DFT results

We ran HSE06 on a W interstitial in tetragonal TiBaO3 (remark: the perfect host is probably unstable at 0 K; the guest may have taken a host atom's site; this charge state isn't settled) and found that its distance from the W atom to its nearest neighbour, O (charge 0) is 2.05 Å.